Crystal; Case; Theory; Remark; Result
am-InGaZnO4; "O atom (of a hydroxyl; neighbours Ga at 1.90 Å (which has 4 O), In at 2.29 Å (5 O); H at 0.985 Å; 0.98 Å from the defect) at interstitial H (charge +1; as a hydroxyl; nearest metals Ga at 2.4 Å, Zn at 2.5 Å, In at 2.7 Å, Ga at 2.8 Å and In at 3.1 Å)"; r²SCAN with a full core hole; "such values missed their lab check; a learned potential made the glass"; "change in oxygen K-edge X-ray absorption onset energy from that of the same atom without the defect 1.88 eV; O K-edge absorption centroid shift relative to the same atom without the defect 0.89 eV"
AlN(0001) with 3/4 ML NH2 and 1/4 ML NH3 on the top-layer Al atoms; reaction N-H* + HfCp2Me2 → N-Hf(C5H5)Me2* + CpH (HfCp2Me2 = bis(cyclopentadienyl)dimethylhafnium), 1.00 nm² cell, gas at 10 Pa; transition-state theory on HSE06-D3(BJ)//r²SCAN+rVV10; "r2SCAN+rVV10 missed its lab check on sticking probabilities; crowded by its periodic images; the polar slab has an unscreened field"; log10[k(250 °C)/s⁻¹] for the adsorbed precursor state reacting -11.9
BaZrO3 in its perovskite form; (001) film at +1% biaxial strain, space group Fmmm; LDA; "not checked against measurements; its symmetry isn't settled"; calculated energy band gap 3.22 eV
amorphous oxide of In and Ga in the atomic ratio 1:5; "O atom (bonded to 1 In and 2 Ga; 3.74 Å from the defect) at interstitial H (charge +1; as a hydroxyl; nearest metals Ga at 2.5 Å, Ga at 2.5 Å, Ga at 2.7 Å, Ga at 2.8 Å and Ga at 3.1 Å)"; r2SCAN; "not checked against measurements; a learned potential made the glass; without the cell's charged background, about 0.2 eV higher per unit of positive charge; with the core hole its sign may differ"; "O 1s binding energy shift in the initial-state approximation, relative to the O mean in the pristine film -0.04 eV; initial-state O 1s core-level shift (CLS) from the same atom's binding energy in the pristine structure 0.30 eV"
amorphous Al2O3 with 7.2 OH per nm²; "Mo(CO)6 adsorbed on a full inhibitor layer of ethanol (bound by EtOH + OH* → C2H5O* + H2O; 5.4 per nm²), 1.11 nm² cell"; transition-state theory on ωB97M-V//r²SCAN+rVV10; "not checked against measurements; one patch of a glass that a learned potential made; the slab has a lower form; with estimated vibrations"; "molecular desorption activation energy from the local Arrhenius slope at 250 °C 0.55 eV; log10 of the rate coefficient for molecular desorption in s⁻¹ at 150 °C 9.9; log10 of the rate coefficient for molecular desorption in s⁻¹ at 250 °C 11.2; log10 of the rate coefficient for molecular desorption in s⁻¹ at 350 °C 12.0"
Sn(NMe2)4 adsorbed on bare Mo(110); coverage 0.89 per nm², intact; r²SCAN+rVV10; at best metastable, as a reacted form is lower in r2SCAN+rVV10; "shortest Sn(adsorbate)-Mo(surface) bond length 2.91 Å; shortest N(adsorbate)-Mo(surface) bond length 2.22 Å; largest Sn-N bond length change, adsorbed minus free molecule 0.273 Å; largest C-H bond length change, adsorbed minus free molecule 0.040 Å; largest C-N bond length change, adsorbed minus free molecule -0.010 Å"
gaseous SiF2(OH)2; name: difluorodihydroxysilane; binary-encounter-Bethe (BEB) theory on Hartree-Fock orbitals with an ωB97M-V threshold; not checked against measurements; "total electron-impact ionization cross section at 15 eV 0.0911 Å²; total electron-impact ionization cross section at 20 eV 0.839 Å²; total electron-impact ionization cross section at 30 eV 3.11 Å²; total electron-impact ionization cross section at 50 eV 5.63 Å²; total electron-impact ionization cross section at 70 eV 6.70 Å²; total electron-impact ionization cross section at 100 eV 7.17 Å²"
bare W(110); "reaction WCl5 → WCl5* (between the inhibitors) at a full inhibitor layer of butanethiol (bound by BuSH → C4H9* + S* + ½ H2; 2.7 per nm²), 1.48 nm² cell"; r²SCAN+rVV10; "not checked against measurements; the inhibitors move aside, over an unknown barrier; the top may be a constrained point on the way into the layer"; apparent activation energy relative to the separated reactants -1.33 eV